an O vacancy near the interface of amorphous SiO2 on amorphous InGaZnO4 (model 2), 5.7 Å into the amorphous SiO2 from interface 1, at a site bonded to 2 Si / DFT-HSE06 (remark: one site in one model; a metastable level; this method missed its lab check) / thermodynamic transition level ε(+1/0) relative to the valence band maximum of amorphous InGaZnO4 0.37 eV / trap depth below the conduction band of amorphous InGaZnO4, +1/0 transition 2.26 eV / thermodynamic transition level ε(+1/0) relative to the valence band maximum of amorphous SiO2 1.53 eV / trap depth below the conduction band of amorphous SiO2, +1/0 transition 5.95 eV
O vacancy with added N near the amorphous Al2O3/amorphous InGaZnO4 interface, d_int = 1.2 Å (in a-Al2O3, from interface #1) / DFT-r2SCAN (remark: one site in one model; one charge is only metastable; the glass itself may hold the carrier; includes a wider rearrangement of the stack; the same calculation in HSE06 missed its lab check) / thermodynamic transition level ε(+2/+1) relative to the valence band maximum of amorphous InGaZnO4 2.15 eV / thermodynamic transition level ε(+1/0) relative to the valence band maximum of amorphous InGaZnO4 -0.36 eV